First-principles data

ordered AlP0.2As0.6Sb0.2 in R3m; DFT-PBE (remark: doubtful); static permittivity 12.0